First-principles data

monoclinic Ta₃Se₂S₂ [Cm] was studied in LDA, where its density of states within about 0.4 eV of the Fermi level equals 0.465 states/eV per atom.
rhombohedral ordered Ta₀.₅Nb₀.₅C(112̄0) surface [R3̄m] (slab thickness = 4.7 Å) was studied in GGA-PBEsol, where its surface energy equals 3.6 J/m2.